First-principles data

Mn2Ni6H5 (R-3m) | DFT (r2SCAN) | largest atomic moment 3.39 μB | magnetisation 1.22 T | size of the spin polarisation at Fermi level 0.0 % | lead of parallel spins over the best other order 14 meV per magnetic atom
CsCo(SeO4)2 (P-3, #147) | r2SCAN+U | density 4.03 g/cm³ | energy above competing phases 8 meV/atom
KMgBi (P4/nmm, #129) | DFT (r2SCAN) | volume 33.6 Å³/atom
NaAgSnTe2 (P4/nmm, #129) | HSEsol | net moment 0.00 μB/atom
CaRhP (P63/mmc) | r2SCAN+rVV10 | net moment 0.00 μB/atom
Ba3MnO4 (Pmn21, #31) | r2SCAN+rVV10 | net moment 0.00 μB/atom
C2NS2Cl3 (P-1, #2) | r2SCAN+D4 | density 2.09 g/cm³ | energy above competing phases 174 meV/atom
Ba2FeNbO6 (Fm-3m, #225) | r2SCAN+U | net moment 0.00 μB/atom
Sc2TiFe3Si3 (Ima2, #46) | DFT (PBE) | net moment 0.00 μB/atom
CaGdAgS3 (C2/m, #12) | r2SCAN+rVV10 | density 5.02 g/cm³ | energy above competing phases 20 meV/atom | cohesive energy 4.98 eV/atom
LuPtIn2 (Cmcm, #63) | DFT (r2SCAN) | net moment 0.00 μB/atom
Ag2SnTe3 (Cc, #9) | DFT (r2SCAN) | density 5.91 g/cm³ | energy above competing phases -5 meV/atom | cohesive energy 2.80 eV/atom
La2TiO2N2 (I4/mmm, #139) | r2SCANh | theoretical band gap 1.32 eV
Rb2AgTaS4 (Fddd, #70) | r2SCAN+rVV10 | energy of formation -1.21 eV/atom
Y2NiPt (Amm2, #38) | DFT (r2SCAN) | density 8.44 g/cm³ | energy above competing phases 0 meV/atom | cohesive energy 5.51 eV/atom | states at Fermi level 0.73 per eV per atom
LiAlTcO4 (Imm2, #44) | DFT (r2SCAN) | density 4.77 g/cm³ | energy above competing phases 82 meV/atom | cohesive energy 5.58 eV/atom